DFT results

| Compound | Symmetry | System | Theory | Result |
|---|---|---|---|---|
| ZnGa₂SnAs₄ | I4̄2m | - | r²SCAN+rVV10 | volume per atom 24 Å3/atom |
| Zr₂CuGe₄ | Cmcm | (010) slab | the study of adsorption in HSE06+D4 (starting from r²SCAN's structures) | H* adsorption energy ΔE_ads (hybrid DFT, HSE06+D4) 0.10 eV; ΔE_ads(OH) at the HSE06-D4 level -0.18 eV; E_ads(H) − E_ads(OH) (HSE06+D4) 0.28 eV |
| BaLaAlO₄ | P2₁2₁2₁ | - | DD-RSH-CAM with spin-orbit coupling | calculated smallest vertical gap relative to the band gap Eg, both from DD-RSH-CAM 0.00 eV |
| Zr₃TaN₂ | Cmcm | (112) slab | r2SCAN | surface energy γ 2.4 J/m² |